1. gas-phase reaction Sn(NHtBu)4 → Sn(NH2)(NHtBu)3 + Me2C=CH2: transition-state theory on ωB97M-V//PBE0-D3(BJ) (remark: not checked against measurements) lg(k∞/s⁻¹) at T = 200 °C -16.7, lg(k∞/s⁻¹) at T = 300 °C -11.6, lg(k∞/s⁻¹) at T = 400 °C -7.9
2. the gas-phase reaction BiH2(nPr) → BiH + C3H8: transition-state theory on r²SCAN-D4//PBE0-D3(BJ) (remark: not checked against measurements; the products need a change of spin) lg(k∞/s⁻¹) at T = 200 °C -2.2, lg(k∞/s⁻¹) at T = 300 °C 0.5, lg(k∞/s⁻¹) at T = 400 °C 2.5
3. gas-phase reaction Al(NiPr2)3 → AlH(NiPr2)2 + iPrN=CMe2: transition-state theory on r²SCAN-D4//PBE0-D3(BJ) (remark: not checked against measurements; the saddle lies below the separated products) lg(k∞/s⁻¹) at T = 200 °C -1.0, lg(k∞/s⁻¹) at T = 300 °C 1.4, lg(k∞/s⁻¹) at T = 400 °C 3.1
4. the gas-phase reaction GaH2(OMe) → GaH + MeOH: transition-state theory on r²SCAN-D4//PBE0-D3(BJ) (remark: not checked against measurements) lg(k∞/s⁻¹) at T = 200 °C -10.4, lg(k∞/s⁻¹) at T = 300 °C -6.1, lg(k∞/s⁻¹) at T = 400 °C -3.1
5. the gas-phase reaction ZnCl(NHiPr) → ZnCl(NH2) + propene: transition-state theory on CCSD(T)//PBE0-D3(BJ) (remark: not checked against measurements) lg(k∞/s⁻¹) at T = 200 °C -17.3, lg(k∞/s⁻¹) at T = 300 °C -12.0, lg(k∞/s⁻¹) at T = 400 °C -8.2
6. the gas-phase reaction Se(NEt2)2 → Se(NHEt)(NEt2) + C2H4: transition-state theory on ωB97M(2)//PBE0-D3(BJ) (remark: not checked against measurements) lg(k∞/s⁻¹) at T = 200 °C -16.7, lg(k∞/s⁻¹) at T = 300 °C -11.4, lg(k∞/s⁻¹) at T = 400 °C -7.7
7. the gas-phase reaction GeMe3(NMe2) → GeHMe3 + MeN=CH2: transition-state theory on CCSD(T)//PBE0-D3(BJ) (remark: not checked against measurements) lg(k∞/s⁻¹) at T = 200 °C -24.5, lg(k∞/s⁻¹) at T = 300 °C -17.8, lg(k∞/s⁻¹) at T = 400 °C -13.2
8. gas-phase reaction AlHMe2 → AlMe + CH4: transition-state theory on CCSD(T)//PBE0-D3(BJ) (remark: not checked against measurements) lg(k∞/s⁻¹) at T = 200 °C -20.7, lg(k∞/s⁻¹) at T = 300 °C -14.7, lg(k∞/s⁻¹) at T = 400 °C -10.5